AlZr3CN (P-3m1) was studied in r²SCAN, where its DOS within ~0.4 eV of EF equals 0.362 states/eV per atom.

Within r²SCAN+rVV10, a neutral Si vacancy (site 1 of 8) in HfTiNi2Si8 (P1) (36-atom cell) (remark: doubtful: a label or description may not fit the structure that was computed) is found to have a DOS within ~0.4 eV of EF of 0.358 states/eV per atom.

Within HSE, a neutral Ru vacancy (next to 4 Co, 4 Ru and 4 Ta) in Co3Ru3Ta2 (P4mm) (32-atom cell) is found to have a DOS within ~0.4 eV of EF of 0.617 states/eV per atom.

Within GGA-PBEsol, PtNiRuTa (Pmmm) is found to have a DOS within ~0.4 eV of EF of 0.676 states/eV per atom.

Ti3Rh6FeCo2 (C2/m) was studied in GGA-PBEsol (remark: not the ground state), where its DOS within ~0.4 eV of EF equals 1.061 states/eV per atom, its degree of spin polarisation around EF equals -9.97 %, its G_Hill equals 120.8 GPa, its E_VRH equals 309.9 GPa, its highest zone-center phonon frequency of the computed cell equals 273.7 1/cm and its largest local spin magnetic moment μ_spin equals 2.266 μB.

A neutral Al vacancy (next to 8 Al and 4 Cu) in Al7Cu (P1) (32-atom cell) was studied in GGA-PBEsol, where its DOS within ~0.4 eV of EF equals 0.360 states/eV per atom.

A neutral native Au interstitial in Sn3Au (C2) (32-atom cell) was studied in GGA-PBEsol, where its DOS within ~0.4 eV of EF equals 0.424 states/eV per atom.

La on the Pu site in NaCl-type BiPu (1 in 16) was studied in r²SCAN, where its DOS within ~0.4 eV of EF equals 1.225 states/eV per atom, its degree of spin polarisation around EF equals 93.65 %, its net spin magnetization integrated over the cell equals 75.14 μB and its largest local spin magnetic moment μ_spin equals 5.142 μB.

A neutral W vacancy in Ir2WV (P4/mmm) (32-atom cell) was studied in r²SCAN, where its DOS within ~0.4 eV of EF equals 0.837 states/eV per atom.

W on the Ru site in marcasite-type RuN2 (1 in 8) was studied in r²SCAN, where its DOS within ~0.4 eV of EF equals 0.349 states/eV per atom.

Within r²SCAN+rVV10, Al4Cu3Mn (P4/mmm) is found to have a DOS within ~0.4 eV of EF of 0.273 states/eV per atom, a degree of spin polarisation around EF of -16.79 % and a largest local spin magnetic moment μ_spin of 3.077 μB.

Within PBEsol+D3(BJ)-ATM, a neutral S vacancy in UPS (P4/nmm) (24-atom cell) is found to have a DOS within ~0.4 eV of EF of 1.711 states/eV per atom, a degree of spin polarisation around EF of 58.27 %, a net spin magnetization integrated over the cell of 16.56 μB and a largest local spin magnetic moment μ_spin of 1.782 μB.